Calculated properties

crystal	space group	system	theory	remark	result
ZnCd$_{3}$As$_{4}$O$_{14}$	C2	-	GGA-PBEsol	-	electron effective mass m* 0.28 m_e
PtRh$_{3}$	Cmmm	-	r2SCAN+D3(BJ)-ATM+SOC	-	formation energy -0.01 eV atom⁻¹
K$_{2}$RbYI$_{6}$	R3	-	GGA-PBEsol	-	C33 10.42 GPa; C44 4.29 GPa; ν$_{H}$ 0.368; v$_{L}$ (polycrystal) 2.002 km/s; transverse elastic wave velocity in the polycrystal 0.915 km/s; θ$_{D}$^el 84.72 K
CaMg2Ga2N4	Cm	-	GGA-PBEsol	-	static dielectric constant ε$_{0}$ 17.7
Mg$_{4}$Ag$_{3}$Ga	P4/mmm	-	r²SCAN	-	ρ 5.604 g/cm^3; avg. NN distance r$_{NN}$ 2.861 angstrom; cell length a 3.321 angstrom; c 13.18 angstrom; average distance from the Ag site to its 8 nearest neighbors 2.857 angstrom
W3Ge4	I4/mmm	-	SevenNet-0 (machine-learned potential)	-	K$_{0}$ 161 GPa
Ir$_{3}$WO$_{8}$	Immm	-	PBEsol+SOC	-	DOS within ~0.4 eV of E$_{F}$ 0.439 states/eV per atom; maximum local spin moment 0.001 μB
NiPtAs$_{2}$	P-3m1	-	r²SCAN	-	volume 15.9 Å³ per atom
La$_{2}$GaAl$_{2}$Ge	P-6m2	(0001) in-plane biaxial strain of -0.5%	r²SCAN	-	volume 24.0 Å³ per atom
Cs2CuAgPo2	P-4m2	-	GGA-PBEsol	-	frequency of the highest optical mode at Γ in the computed cell 112.0 cm⁻¹
Sr$_{2}$SiO$_{4}$	Fddd	-	r²SCAN	-	frequency of the highest optical mode at Γ in the computed cell 902.3 cm⁻¹
Ag$_{7}$Sn	Fm-3m	(111) in-plane biaxial strain of +1.5%	HSE	without LO-TO splitting	ω$_{max}$(Γ) 157 cm⁻¹